Computed values

According to PBEsol on HSE06 geometries, Au at the Al position (Au_Al) in sapphire (alumina) (charge +1, spin 1/2, about C1 symmetry, nucleus: O with 3 Al at 1.90 to 2.08 Å and 1 Au at 2.01 Å, 2.01 Å from the atom with the most spin) has a ¹⁷O hyperfine coupling (Axx + Ayy + Azz)/3 of -13.6 MHz, a ¹⁷O anisotropic HFCC A_aniso (A∥ = A_iso + 2A_aniso) of -5.83 MHz, a CQ(¹⁷O) of -6.40 MHz and a local spin population from Voronoi analysis of 0.031 electrons. At the HSE06 level, Hf on Si's site next to interstitial Na in α-quartz SiO2 (space group P3221) (net spin 1 μB at charge 0 and 0 μB at charge -1) (remark: one charge is never the lowest (negative U); a lower electronic state was found; such energies were too low in their lab check) shows a vertical photoionisation energy for electron release from charge state -1 of 4.97 eV and an Eem for hole capture at q = -1 (vertical, if radiative) of 2.85 eV. According to r2SCAN+rVV10 on rev-vdW-DF2 geometries, an ordered monolayer of the sulfonic acid C12H26O3S (R-SO3H → RSO3* + H*, R = dodecyl, H* on a surface anion) on pristine (10-10) face of GaN (4.06 molecules/nm², 2 per cell) (remark: this kind of calculation missed its lab check; such changes were mostly too negative) has a work function shift relative to the uncoated surface, from the vacuum potential step in the absence of band bending of -0.02 eV. According to r2SCAN on HSE06 geometries, Ga at the Mg position paired with Ti at the Mg position (Ga_Mg–Ti_Mg) in B1 magnesium oxide (charge 0, spin 1/2, about C2v symmetry, nucleus: Ti with 6 O at 2.05 to 2.34 Å, part of the defect and with the most spin) (remark: transition-metal guests' couplings missed their lab check; this charge is never the stable one; the orbital term is left out, and may be large; in a test radical the isotropic part was over 25% off the all-electron value) has an axial component of the ⁴⁷Ti hyperfine tensor, (A∥ − a_iso)/2 of 13.7 MHz. According to transition-state theory on rev-vdW-DF2//r2SCAN+rVV10, the reaction Al(CH3)2* → AlCH3* + CH3* (decomposition of an adsorbed fragment; the group's CH3 moves to a surface Ga atom that is two bonds from its site, and its Al atom bonds to a surface As atom that is bonded to its site) at a threefold atom at the trench's edge and the dimer atom that it bears (Ga-CH3 and As-Al(CH3)2) on β2 phase of the otherwise clean GaAs(001)-(2×4) surface (2.55 nm² slab cell) (remark: r2SCAN+rVV10 missed its lab check on barriers; the surface rearranged as it relaxed) has a log₁₀ of the first-order rate constant for barrier crossing at 400 °C, in s⁻¹ of 3.7, a log₁₀ of the first-order rate constant for barrier crossing at 550 °C, in s⁻¹ of 5.3 and a log₁₀ of the first-order rate constant for barrier crossing at 700 °C, in s⁻¹ of 6.3. At the LAK on r2SCAN geometries level, an O atom (bonded to 3 In; 1.79 Å from the defect) at an O vacancy (charge +2; the missing O was bonded to 4 In; nearest metals In at 2.2 Å, In at 2.4 Å, In at 2.5 Å, In at 2.5 Å and In at 3.0 Å) in non-crystalline In–Ga–Zn oxide with [In]:[Ga]:[Zn] = 3:2:1 (remark: such values missed their lab check; a learned potential made the glass) shows a C_Q (e²qQ/h) of ¹⁷O of 3.98 MHz. According to HSE06 on r2SCAN geometries, an O atom (bonded to 3 In and 1 Ga; 3.08 Å from the defect) at an O vacancy with one H 2.5 Å away (charge -1; as H on metal; the missing O was bonded to 2 In and 1 Ga; the metals nearest to the vacant site are In at 1.4 Å, Ga at 1.6 Å, In at 2.2 Å, In at 3.2 Å and In at 3.5 Å) in non-crystalline In–Ga–Zn oxide with [In]:[Ga]:[Zn] = 10:1:1 (remark: such values missed their lab check; a learned potential made the glass; metals trap two of the electrons, and in HSE06 such forms are almost never as stable as charge +1) has a C_Q (e²qQ/h) of ¹⁷O of -3.83 MHz. According to r2SCAN+rVV10//rev-vdW-DF2, SiHCl2 on iPr-amd-precovered Ni/Si-terminated NiSi(111) (1.3 iPr-amd/nm²) (1.54 nm² cell, iPr-amd: N,N'-diisopropylacetamidinate) (remark: the same calculation in rev-vdW-DF2 missed its lab check on clean surfaces) has a ΔE_form with HCl, SiH4 and H2 gases as the energy reference of -2.80 eV. At the rev-vdW-DF2 level, the band of the O-H stretch of weakly hydrogen-bonded OH bonded to Al (the lower in wavenumber of 2 such; 6 modes per cell) on AlN(0001) surface with 75% of the surface Al sites terminated by OH and 25% by H2O (lateral cell size 1.0 nm²) (remark: the slab has an unscreened polarization field) shows a mean length of the bonds involved in the stretch of 0.978 Å. At the ωB97X-D3(BJ) level, gaseous TeH(NEt2) (name: (diethylamido)hydridotellurium) shows a Hirshfeld charge on Te of 0.12 e, a Hirshfeld (stockholder) charge of the terminal H directly attached to the central Te of -0.02 e and a Hirshfeld charge of the diethylamido group of -0.10 e. At the PBEsol on r2SCAN geometries level, Al solute in cubic silver (space group Fm-3m, #225) (remark: the same calculation in r2SCAN missed its lab check on differences between solutes) shows a Q_vac (equilibrium, from the most stable site) of 1.62 eV. At the BEEF-vdW on rescaled rev-vdW-DF2 geometries level, chlorine interstitial in the subsurface region of θ-CuAl2(001) (Al-terminated) (areal chlorine concentration 1.4 nm⁻², lowest-energy configuration with the atom 2.15–5 Å below the surface) (remark: the same calculation in rev-vdW-DF2 missed its lab check on pure metals; metastable, as a structure with a displaced host atom lies lower) shows a formation energy of absorbed chlorine from HCl(g) with ½ H2(g) as byproduct (negative means exothermic) of 2.41 eV and an energy relative to adsorbed Cl of 3.97 eV. At the r2SCAN+rVV10 level, substitutional C_Si at the coincidence-site interface of C54-structure TiSi2(001) with a graphene bilayer (substituting for Si 3.8 Å from the interface plane, one solute atom per 0.59 nm², matched at 1:4 surface cells, rotated by 0.1°, graphene strained by -2.8% and -3.4%, with a the shortest axis and c the longest) (remark: not checked against measurements; an idealized interface, with no sites tried inside the graphene) shows a segregation energy from its most stable form, off the lattice sites beside an empty Si site, in bulk TiSi2 (negative if bound) of -1.18 eV. At the r2SCAN on HSE06 geometries level, W at the In position (W_In) in monoclinic IGZO (space group P2/m, #10) (Ga and Zn ordered in rows, charge +1, spin 1, on the In site with 6 O at a mean 2.19 Å, about C2h symmetry, nucleus: O with 1 W at 2.02 Å, 1 Zn at 2.04 Å and 2 In at 2.19 to 2.25 Å, 2.02 Å from the atom with the most spin, mean of 4 alike) (remark: sensitive to the k-mesh) shows a CQ(¹⁷O) of 0.59 MHz and a local spin population from Voronoi analysis of 0.048 electrons. At the HISS level, O on N's site in Si2N2O (space group Cmc21) (net spin 0 μB at charge -1 and 1 μB at charge -2, in a metastable form at charge -1) (remark: one charge is never the lowest (negative U)) shows a ΔQ (-1/-2) of 4.87 amu^½ Å and a maximum displacement of any atom between the q = -1 and q = -2 geometries of 0.47 Å. At the r2SCAN+rVV10//rev-vdW-DF2 level, SiH3SiHSiH3/Si-terminated TaSi2(10-12) with an F precoverage of 15.7 nm⁻² (simulation cell of 1.53 nm² in the surface plane) (remark: the same calculation in rev-vdW-DF2 missed its lab check on clean surfaces; the surface itself rearranges; the layer rearranges into a lower form than its reference; an adsorbate has partly split; an adsorbed state may be short-lived; the search may have missed a lower arrangement of the layer; may include a further rebuilding of the surface) shows a change in adsorption energy relative to the clean surface (positive = weaker binding) of 1.65 eV. At the rev-vdW-DF2//r2SCAN+rVV10 level, the removal of one surface atom as GeBr2(g) on H-terminated Ge(100)-(2×1), one H per dimer atom, after substituting Br for 4.7 H per nm² (lateral cell area of 1.28 nm²) (remark: not checked against measurements; an upper bound) shows a minimum removal energy over the sites sampled, any ligands coming from the surface of 2.91 eV. At the rev-vdW-DF2 level, an ordered monolayer of the carboxylic acid C11H5F17O2 (R-COOH → RCOO* + ½ H2, R = 1H,1H,2H,2H-perfluorodecyl) on bare Rh(111) (2.3 molecules per nm², 1 per cell) (remark: not checked against measurements) shows an energy of reaction per attached molecule starting from the unfunctionalised substrate and the gas (negative if downhill) of -1.36 eV, an areal reaction energy ΔE/A (uncoated surface and gas as reference, ΔE < 0 favorable) of -3.1 eV/nm² and a work function of the surface without the monolayer of 5.46 eV. At the PBEsol level, Zn-doped polar orthorhombic ZrO2 (Pca2₁) with Zn on 3.12% of cation sites and charge-compensating vacancies on 1.56% of O sites ((001) film, εxx = εyy = +2%, single SQS cell (Zr31ZnO63)) (remark: not checked against measurements) shows a calculated bandgap energy (counting any defect levels) of 3.44 eV. According to r2SCAN on HSE06 geometries, Mg at the B position paired with a N vacancy defect (Mg_B–v_N) in cubic boron nitride (charge +1, spin 1/2, about C3v symmetry, nucleus: Mg with 3 N at 1.91 Å, part of the defect, 2.48 Å from the atom with the most spin) has a ²⁵Mg quadrupolar coupling constant CQ of 4.37 MHz and a local spin population from Voronoi analysis of 0.161 electrons. At the r2SCAN level, perfect face-centred cubic Cu (T = 0 K, pulled ⊥ (-1-15), fixed transverse lattice, no shear, minimal cell (no slip possible), σ > 0 in tension) shows a normal stress σ at a strain of 0% of 0.0 GPa, a normal stress σ at a strain of 3% of 5.5 GPa, a normal stress σ at a strain of 6% of 10.2 GPa, a normal stress σ at a strain of 9% of 14.2 GPa, a normal stress σ at a strain of 12% of 17.2 GPa and a normal stress σ at a strain of 15% of 19.8 GPa. According to rev-vdW-DF2, surface-bound Ir(C2H4)2(acac) on Ir(100) (acac: acetylacetonate) (remark: this method missed its lab check) has an adsorption energy ΔE_ads (exothermic negative) of -3.59 eV and a formation energy (reference phases: Ir(s), CH4(g), H2O(g), H2(g)) of 6.93 eV. According to r2SCAN+rVV10, a surface O atom (bonded to Mo of the adsorbate; 4.3 Å above the adsorbate-free surface's top heavy atom) beside reacted MoF6 (split into F5MoO (with O from the slab, on Hf) and F (on Hf)) on hydroxylated (001) face of monoclinic-phase HfO2 bearing 7.6 bridging OH groups per square nanometer (coverage = 0.95/nm2) (remark: other products may be lower) has an interatomic distance of the O-Mo bond (substrate to adsorbate) of 1.66 Å. According to ωB97M-V/SMD//B3LYP-D4, Si–Sb bond cleavage in Si(OH)3–SbH2 (cluster model of Sb-doped Si) by aqueous OH⁻ (3 extra explicit H2O, [etchant] = 1 M, associative pathway) (remark: this method missed its lab check) has an electronic energy ΔE of the prereaction complex referenced to the free reactants of -88.4 kJ/mol, an electronic energy of TS1 (Si–O bond formation) relative to the isolated reactants of -40.7 kJ/mol, an electronic energy of the first intermediate (adduct) relative to the separated reactants of -86.3 kJ/mol, a ΔE_elec of the Si–Sb bond-breaking transition state TS2 vs. separated reactants of -79.4 kJ/mol, an electronic energy of the second intermediate (bond cleaved, new group on the central atom) relative to the separated reactants of -144.4 kJ/mol and a relative electronic energy of TS3 (H transfer, separated reactants set to zero) of -92.4 kJ/mol.